DFT results

bare tungsten(110), (tert-butylimido)tris(dimethylamido)tantalum adsorbed on a full inhibitor layer of aniline (bound by aniline → C6H6N* + ½ H2; 2.0 per nm²), less one molecule per cell,, 1.48 nm² cell, gas at 10 Pa by transition-state theory on optB88-vdW//r2SCAN+rVV10 (remark: not checked against measurements; with estimated vibrations) -> log10 of the equilibrium fractional coverage by the intact molecule at 250 °C, ignoring reactions 0.0
bare Ru(0001), dicarbonyl(cyclopentadienyl)(ethyl)ruthenium adsorbed on a full inhibitor layer of bis(dimethylamino)dimethylsilane (bound by SiMe2(NMe2)2 → SiC6H17N2* + ½ H2; 1.9 per nm²), less one molecule per cell,, 1.57 nm² cell, gas at 10 Pa by transition-state theory on optB88-vdW//r2SCAN+rVV10 (remark: not checked against measurements; with estimated vibrations) -> log10 of the equilibrium fractional coverage by the intact molecule at 250 °C, ignoring reactions 0.0
amorphous Al₂O₃ surface with an OH density of 7.2 nm⁻², MoO2Cl2 adsorbed on a full inhibitor layer of benzotriazole (bound by benzotriazole + OH* → C6H4N3* + H2O; 3.6 per nm²), 1.11 nm² cell, gas at 10 Pa by transition-state theory on rev-vdW-DF2//r2SCAN+rVV10 (remark: not checked against measurements; one patch of a glass that a learned potential made; the slab has a lower form; with estimated vibrations) -> log10 of the equilibrium fractional coverage by the intact molecule at 400 °C, ignoring reactions -10.3
amorphous SiO₂ surface with an OH density of 4.1 nm⁻², tetrakis(tert-butoxo)hafnium adsorbed on a full inhibitor layer of trimethoxy(propyl)silane (bound by Si(nPr)(OMe)3 + H* → SiC5H13O2* + CH4O; 2.8 per nm²), less one molecule per cell,, 1.45 nm² cell, gas at 10 Pa by transition-state theory on HSE06-D3(BJ)//r2SCAN+rVV10 (remark: not checked against measurements; crowded by its periodic images; one patch of a glass that a learned potential made; the slab has a lower form; with estimated vibrations) -> log10 of the equilibrium fractional coverage by the intact molecule at 250 °C, ignoring reactions -8.1
amorphous Si₃N₄ film surface with NH₂ and NH site densities of 4.3 and 4.3 nm⁻², respectively, (2,4-dimethylpentadienyl)(ethylcyclopentadienyl)ruthenium adsorbed on a full inhibitor layer of acetic acid (bound by AcOH + NH2* → C2H3O2* + NH3; 4.3 per nm²), less one molecule per cell,, 1.16 nm² cell, gas at 10 Pa by transition-state theory on ωB97M-V//r2SCAN+rVV10 (remark: not checked against measurements; one patch of a glass that a learned potential made; the slab has a lower form; with estimated vibrations) -> log10 of the equilibrium fractional coverage by the intact molecule at 250 °C, ignoring reactions -4.7
amorphous TiO₂ surface with an OH density of 4.1 nm⁻², MoCl5 adsorbed on a full inhibitor layer of (dimethylamino)trimethylsilane (bound by SiMe3(NMe2) + H* → SiC3H9* + C2H7N; 3.4 per nm²), less one molecule per cell,, 1.46 nm² cell, gas at 10 Pa by transition-state theory on r2SCAN+rVV10 (remark: not checked against measurements; one patch of a glass that a learned potential made; with estimated vibrations) -> log10 of the equilibrium fractional coverage by the intact molecule at 400 °C, ignoring reactions -8.1
bare TiN(100) slab, trimethylgallium adsorbed, 1.16 nm² cell, gas at 10 Pa by transition-state theory on r2SCAN+rVV10 (remark: not checked against measurements) -> log10 of the equilibrium fractional coverage by the intact molecule at 250 °C, ignoring reactions -0.5
bare molybdenum(110), ethanethiol adsorbed, 1.12 nm² cell, gas at 10 Pa by transition-state theory on rev-vdW-DF2//r2SCAN+rVV10 (remark: this method missed its lab check on desorption) -> log10 of the equilibrium fractional coverage by the intact molecule at 250 °C, ignoring reactions 0.0
bare copper(111), tetrakis(dimethylamido)hafnium adsorbed on a full inhibitor layer of 1,3-dimethylimidazol-2-ylidene (bound by IMe → C5H7N2* + ½ H2; 3.4 per nm²), 1.48 nm² cell, gas at 10 Pa by transition-state theory on optB88-vdW//r2SCAN+rVV10 (remark: not checked against measurements; with estimated vibrations) -> log10 of the equilibrium fractional coverage by the intact molecule at 250 °C, ignoring reactions -7.1
amorphous HfO₂ surface with an OH density of 6.7 nm⁻², dimethylbis(methylcyclopentadienyl)hafnium adsorbed on a full inhibitor layer of bis(dimethylamino)dimethylsilane (bound by SiMe2(NMe2)2 + H* → SiC4H12N* + C2H7N; 1.7 per nm²), less one molecule per cell,, 1.19 nm² cell, gas at 10 Pa by transition-state theory on HSE06-D3(BJ)//r2SCAN+rVV10 (remark: not checked against measurements; one patch of a glass that a learned potential made; with estimated vibrations) -> log10 of the equilibrium fractional coverage by the intact molecule at 250 °C, ignoring reactions -0.2